DFT-LDA predicts that a Pb-on-Sb substitution ($\mathrm{Pb_{Sb}}$) in tetradymite-type Sb$_2$SeTe$_2$ (1 in 14) (remark: doubtful: it includes the strain energy of another functional's geometry) has an energy of substitution of -0.2 eV.

HSE predicts that a Ba-on-Nb substitution ($\mathrm{Ba_{Nb}}$) in trigonal NbS (space group P3m1) (1 in 18) has an energy of substitution of 2.7 eV.

r²SCAN+rVV10 predicts that an Ag-on-Ir substitution ($\mathrm{Ag_{Ir}}$) in orthorhombic Ca$_2$RuIrSn$_4$ (space group Amm2) (1 in 4) (remark: doubtful: it includes the strain energy of another functional's geometry) has an energy of substitution of 1.0 eV.

HSE predicts that a Ga-on-As substitution ($\mathrm{Ga_{As}}$) (next to 6 Nb) in hexagonal TaNbCAs (space group P$\bar{6}$m2) (1 in 8) has an energy of substitution of 0.7 eV.

PET-OMAD-S (machine-learned potential) gives a Sc-on-Ti substitution ($\mathrm{Sc_{Ti}}$) in cubic TiRhCu$_4$ (space group F$\bar{4}$3m) (1 in 4) an energy of substitution of -0.6 eV.

PET-OMat-S (machine-learned potential) gives a W-on-Mo substitution ($\mathrm{W_{Mo}}$) in monoclinic Nb$_3$MoRu (space group C2/c) (1 in 6) an energy of substitution of 0.3 eV.

MACE-MPA-0 (machine-learned potential) gives a Ni-on-Cr substitution ($\mathrm{Ni_{Cr}}$) (next to 8 Cr) in cubic V$_3$Cr$_5$ (space group Im$\bar{3}$m) (1 in 20) an energy of substitution of 0.6 eV.

PET-OMat-S (machine-learned potential) predicts that a Ga-on-Ge substitution ($\mathrm{Ga_{Ge}}$) (4-fold site) in orthorhombic Ca$_2$Pd$_4$SnGe$_3$ (space group C222) (1 in 9) has an energy of substitution of -0.3 eV.

rev-vdW-DF2 gives a Sc-on-Zr substitution ($\mathrm{Sc_{Zr}}$) in rhombohedral Mg$_3$ZrCu$_4$ (space group R$\bar{3}$m) (1 in 4) (remark: doubtful: it includes the strain energy of another functional's geometry) an energy of substitution of -0.3 eV.

r²SCAN+D3(BJ) predicts that a Te-on-Cl substitution ($\mathrm{Te_{Cl}}$) in rhombohedral YOCl (space group R$\bar{3}$m) (1 in 8) has an energy of substitution of 4.0 eV.

r²SCAN+D3(BJ) gives an Al-on-Sn substitution ($\mathrm{Al_{Sn}}$) in cubic Ti$_2$NbSn (space group Fm$\bar{3}$m) (1 in 8) an energy of substitution of 0.2 eV.

vdW-DF3-opt1 gives a Sn-on-C substitution ($\mathrm{Sn_{C}}$) in orthorhombic Si$_3$CGe$_2$ (space group C222$_1$) (1 in 4) (remark: doubtful: it includes the strain energy of another functional's geometry) an energy of substitution of 1.4 eV.